DFT results

crystal; symmetry; theory; result
Ac2SiBr2; P-3m1; rev-vdW-DF2; "shear modulus (Hill average) 14.50 GPa; Young's modulus (Hill average) 36.45 GPa; elastic constant C11 63.80 GPa; elastic constant C12 22.39 GPa; elastic constant C13 16.89 GPa"
ScGaWO6; P-31c; PET-OMat-S+D3(BJ) (machine-learned potential); volume 11.4 Å³ per atom
CsYMnCl6; P-31m; hybrid DFT (HSE06); "density 2.700 g/cm³; mean distance to the nearest neighbour 2.693 Å; lattice constant a 6.966 Å; lattice constant c 14.33 Å"
Hf3Sn; Pm-3m; hybrid DFT (HSE06); "density of states within about 0.2 eV of the Fermi level 0.526 states/eV per atom; mean Fermi velocity 3.863 10⁵ m/s"